At the DFT-PBEsol level, MgLaPdAg [R3m, No. 160] shows an elastic constant C13 of 48.56 GPa, an elastic constant C33 of 82.13 GPa, an elastic constant C44 of 29.27 GPa, a Poisson's ratio (Hill average) of 0.319, a longitudinal speed of sound in a polycrystal of 3.834 km/s and a transverse speed of sound in a polycrystal of 1.977 km/s.